Computed values

AgCd₂InS₄ (010) surface [Cm], terminated by AgCd₂InS₄ over AgCd₂InS₄ | r2SCAN+rVV10 | calculated Eg(surface) 0.57 eV
Ba₃Sc₂O₆ (103) surface [I4/mmm], terminated by Ba over 2 O | r²SCAN | calculated Eg(surface) 2.41 eV
CaScS₂F (111) surface [P4/nmm], terminated by Ca over S | r²SCAN | calculated Eg(surface) 0.49 eV
MgMn(CO₃)₂ (101̄4) surface [R3̄], terminated by O over O and MgMnC₂O₂ | r2SCAN+U | calculated Eg(surface) 4.29 eV
BaSe3 [P-421m], (001) surface, ending in 2 Se over Se | r2SCAN+rVV10 | calculated Eg(surface) 0.78 eV
Cu₂SiSe₃ (110) surface [Cmc2₁], terminated by CuSiSe₂ over Cu₂Se₂ | r²SCAN | calculated Eg(surface) 0.91 eV
InVO₄-I (010) surface, terminated by 2 O (out of 6 O) over In, a half-occupied layer of V, 4 O (out of 6 O) and In₂V₂O₄ | r²SCAN | calculated Eg(surface) 3.35 eV
Na₂Li₂B₂O₅ (100) surface [Cmcm], terminated by Na₂Li₂B₂O₅ over Na₂Li₂B₂O₅ | r²SCAN | calculated Eg(surface) 3.38 eV
ordered Mg₀.₂₅Cd₀.₇₅O (210) surface [P4̄3m], terminated by a half-occupied layer of MgCd over O | r²SCAN | calculated Eg(surface) 0.57 eV
Nd₂NCl₃ (110) surface [Pbcn], terminated by a half-occupied layer of Cl over Cl | r²SCAN (remark: 4f levels left out) | calculated Eg(surface) 3.64 eV
TlEuMo₂O₈ (101) surface [P4/nnc], terminated by a half-occupied layer of Tl over O | r²SCAN | calculated Eg(surface) 0.47 eV
high quartz (SiO₂), (101̄1)-oriented surface, terminated by O over Si | r²SCAN | calculated Eg(surface) 5.81 eV
Ca3(BO3)2 [R-3c], (01-12) surface, ending in O over Ca | r²SCAN | calculated Eg(surface) 4.58 eV
enargite-type Cu₃PSe₄ (010) surface, terminated by Cu₂Se₂ over PSe | r²SCAN | calculated Eg(surface) 0.34 eV
ZnPtF₆ (0001) surface [R3̄], terminated by a half-occupied layer of Zn over 3 F | r²SCAN | calculated Eg(surface) 1.58 eV
baddeleyite-type NbON [P21/c], (11-1) surface, ending in O over N | r²SCAN | calculated Eg(surface) 1.83 eV
orthorhombic La₂CuO₄ (110) surface, terminated by a half-occupied layer of Cu over La | r²SCAN | calculated Eg(surface) 0.34 eV
La₃FeSiS₇ (112̄0) surface [P6₃], terminated by a half-occupied layer of Fe₂Si₂S₂ over 2 S | r²SCAN | calculated Eg(surface) 0.40 eV
Ca₂MgSb₂ (010) surface [Cmc2₁], terminated by Ca over Sb | r2SCAN+rVV10 | calculated Eg(surface) 0.81 eV
Sr₄OCl₆ (101̄0) surface [P6₃mc], terminated by Cl over 2 Cl | r2SCAN+rVV10 | calculated Eg(surface) 5.20 eV
NiAu2F8 [P21/c], (001) surface, ending in F over F and Au | r2SCAN+U | calculated Eg(surface) 1.36 eV
MgB₉N (0001) surface [R3̄m], terminated by Mg over 3 B | r²SCAN | calculated Eg(surface) 0.00 eV
HfSe3 [P21/m], (100) surface, ending in Se over Se and Hf | r2SCAN+rVV10 | calculated Eg(surface) 0.52 eV
type-II clathrate Ge (110) surface, terminated by 2 Ge over 3 Ge | r²SCAN | calculated Eg(surface) 0.66 eV
CaAs₂O₆ (0001) surface [P3̄1m], terminated by a half-occupied layer of Ca over 3 O | r²SCAN | calculated Eg(surface) 3.89 eV
Rb₂SrCr₂O₈ (011̄2) surface [R3̄m], terminated by O over Rb | r²SCAN | calculated Eg(surface) 2.56 eV
β-NaFeO2-type ZnGeN₂ (100) surface, terminated by ZnGeN₂ over ZnGeN₂ | r²SCAN | calculated Eg(surface) 1.42 eV
YTa3N6 [P21/m], (10-1) surface, ending in N over Ta | r²SCAN | calculated Eg(surface) 0.53 eV
YSnF₇ (001) surface [P2₁/c], terminated by F over F, F (out of SnF), Sn (out of SnF) and 2 F | r²SCAN | calculated Eg(surface) 5.07 eV
Tl₂TiF₆ (0001) surface [P3̄m1], terminated by Tl over 3 F | r²SCAN | calculated Eg(surface) 4.12 eV
K₃DyAs₂S₈ (010) surface [C2/c], terminated by K (out of KS₂) over a half-occupied layer of K, 2 S (out of KS₂) and 2 As | r2SCAN+rVV10 (remark: 4f levels left out) | calculated Eg(surface) 2.01 eV
SrLaMgTaO₆ (010) surface [Pc], terminated by 2 O over SrMgTaO | r²SCAN | calculated Eg(surface) 3.97 eV